Computed values

We ran OFR2 on Zn2NiMn [I4/mmm] (at 3 GPa) and found that its computed band gap is 0.0 eV. When Rb2CaSe2O8 [R-3m] is calculated with DSH, the computed band gap is 8.6 eV. When double perovskite YBa2SbO6 [Fm-3m] (under +6.75% shear between [110] and [001]) is calculated with AM05, the computed band gap is 3.9 eV. When NiPt6In [P4/mmm] (+1% biaxial strain in the (100) plane) is calculated with r2SCAN meta-GGA, the computed band gap is 0.0 eV. We ran HSE12 on CdAlBr5 [Immm] and found that its computed band gap is 1.6 eV. When TiAg [P4/mmm] is calculated with AM05, the computed band gap is 0.0 eV. When AgCoY2O6 [R-3] is calculated with HSE06 hybrid DFT (remark: doubtful), the computed band gap is 1.6 eV. We ran SCAN+rVV10 on thallium lead trichloride [Pnma] (at the lattice parameters of TlPbBr3) (remark: doubtful: a control may not isolate what it is meant to, or may not be quite as described) and found that its computed band gap is 3.5 eV.